{"formula": "ordered HfSi0.75Ge0.25", "sg": "Pmm2, #25", "xc": "optB88-vdW", "volume [Å3/atom]": 20.4}
{"formula": "Tl3In2Cl2Br3", "sg": "Cm", "case": "-2.4% biaxial strain in the (001) plane", "xc": "DFT-LDA", "strain energy [meV/atom]": 2.606, "mean in-plane stress (negative in compression) [GPa]": -0.538}
{"formula": "ZrAuGe2", "sg": "P4/mmm", "xc": "TM", "remark": "doubtful: the k-mesh, or the interpolation on it, may be too coarse", "electronic DOS in a window of about ±0.2 eV centered on the Fermi energy [states/eV per atom]": 0.407}
{"formula": "ScSbSe3", "sg": "P2_1/m, #11", "case": "+2% uniaxial deformation along [100]", "xc": "PET-OMAD-S+D3(BJ) (machine-learned potential)", "remark": "without LO-TO splitting", "ω_max(Γ) [cm^-1]": 268}
{"formula": "PbSr4S5", "sg": "I4/mmm, #139", "xc": "GGA-PBEsol", "volume [Å3/atom]": 26.4}
{"formula": "AgIF6", "sg": "Fm-3m, #225", "xc": "HSE", "computed minimum direct energy gap [eV]": 4.111}
{"formula": "ordered Sn0.0625Ge0.75Si0.1875", "sg": "P3m1, #156", "xc": "r²SCAN", "volume [Å3/atom]": 22.9}
{"formula": "InHgBr", "sg": "F-43m, #216", "xc": "DFT-LDA", "harmonic mean of the directional hole effective masses [mₑ]": 0.226}
{"formula": "Nb4AlC2As", "sg": "P-6m2", "xc": "MS2", "electronic DOS in a window of about ±0.2 eV centered on the Fermi energy [states/eV per atom]": 0.368}
{"formula": "CdCaBr2", "sg": "R-3m, #166", "xc": "PET-OMat-S (machine-learned potential)", "remark": "doubtful: it relaxed to a cell whose proportions differ from the given one's by over 8%", "minimum optical phonon frequency ω_min at the Γ point (imaginary modes negative) [cm^-1]": 13.76}
{"formula": "TiHfPb2O6", "sg": "Cm, #8", "xc": "PBEsol+U", "compression modulus [GPa]": 116}
{"formula": "Pt2TiS3Se3", "sg": "P3m1, #156", "case": "(0001) in-plane biaxial strain of -4.5%", "xc": "rVV10", "computed band gap [eV]": 0.00}